{"formula": "Ba2MnNiO6", "sg": "#123", "case": "-0.5% strain applied along the [110] axis", "xc": "PBE", "mean transverse strain ε_trans [%]": 0.180}
{"formula": "BiSbSe3", "sg": "R3m", "case": "-1.5% uniaxial strain along [11-20]", "xc": "PBE+D3(BJ)", "mean transverse strain ε_trans [%]": 0.490}
{"formula": "AlIn2N5Sc2", "sg": "#107", "case": "+1.6% strain applied along the [001] axis", "xc": "PBE", "mean transverse strain ε_trans [%]": -0.423}
{"formula": "Co8Ta3Ti", "sg": "#156", "case": "+1.5% strain applied along the [0001] axis", "xc": "LDA", "mean transverse strain ε_trans [%]": -0.394}
{"formula": "AlCoCu2", "sg": "#164", "case": "-0.75% strain applied along the [0001] axis", "xc": "PBE", "mean transverse strain ε_trans [%]": 0.173}
{"formula": "ordered Mg0.5Zn0.5Se", "sg": "#166", "case": "-1% strain applied along the [0001] axis", "xc": "PBE", "mean transverse strain ε_trans [%]": 0.238}
{"formula": "Co3Ge2", "sg": "#187", "case": "-1.5% strain applied along the [0001] axis", "xc": "PBEsol", "mean transverse strain ε_trans [%]": 0.325}
{"formula": "WSiC2", "sg": "P3m1", "case": "-1% uniaxial strain along [11-20]", "xc": "PBEsol", "mean transverse strain ε_trans [%]": 0.227}
{"formula": "MoSe3TeW", "sg": "#156", "case": "-3% strain applied along the [1-100] axis", "xc": "PBE+D3(BJ)", "mean transverse strain ε_trans [%]": 0.548}
{"formula": "BCuGaTe4", "sg": "#82", "case": "-1% strain applied along the [001] axis", "xc": "PBE", "mean transverse strain ε_trans [%]": 0.244}
{"formula": "AlLaO3", "sg": "#140", "case": "+1% strain applied along the [001] axis", "xc": "PBE", "mean transverse strain ε_trans [%]": -0.285}
{"formula": "Nb3Mo3PtAl", "sg": "R3", "case": "-2% uniaxial strain along [0001]", "xc": "PBE", "mean transverse strain ε_trans [%]": 0.731}
{"formula": "CuSbSr", "sg": "#194", "case": "+1% strain applied along the [0001] axis", "xc": "r2SCAN", "mean transverse strain ε_trans [%]": -0.164}
{"formula": "Li4AsH", "sg": "I41/a", "case": "-0.75% uniaxial strain along [001]", "xc": "PBEsol", "mean transverse strain ε_trans [%]": 0.223}
{"formula": "GeS4Y2", "sg": "#119", "case": "+1.5% strain applied along the [001] axis", "xc": "PBE", "mean transverse strain ε_trans [%]": -0.168}
{"formula": "Cd2MgTe3", "sg": "#156", "case": "+1.2% strain applied along the [11-20] axis", "xc": "PBEsol", "mean transverse strain ε_trans [%]": -0.416}
{"formula": "AlGaO6Zn3", "sg": "#160", "case": "-1.5% strain applied along the [0001] axis", "xc": "PBEsol", "mean transverse strain ε_trans [%]": 0.429}
{"formula": "CN4Nb2Ti3", "sg": "#160", "case": "-1% strain applied along the [0001] axis", "xc": "PBEsol", "mean transverse strain ε_trans [%]": 0.320}
{"formula": "ordered W0.5Mo0.5S2", "sg": "#187", "case": "+3.6% strain applied along the [0001] axis", "xc": "PBE+D3(BJ)", "mean transverse strain ε_trans [%]": -0.093}
{"formula": "SSe2Zn3", "sg": "#156", "case": "+0.5% strain applied along the [1-100] axis", "xc": "PBEsol", "mean transverse strain ε_trans [%]": -0.150}
{"formula": "Al8Cu4Y", "sg": "#139", "case": "+3% strain applied along the [110] axis", "xc": "PBE", "mean transverse strain ε_trans [%]": -0.615}
{"formula": "Al10MoNb", "sg": "#148", "case": "-2% strain applied along the [0001] axis", "xc": "PBEsol", "mean transverse strain ε_trans [%]": 0.530}
{"formula": "CHfN3Zr3", "sg": "#160", "case": "+0.5% strain applied along the [1-100] axis", "xc": "r2SCAN", "mean transverse strain ε_trans [%]": -0.123}
{"formula": "Mn3Co6Ga2Sn", "sg": "P-3m1", "case": "-3.6% uniaxial strain along [0001]", "xc": "PBEsol", "mean transverse strain ε_trans [%]": 0.820}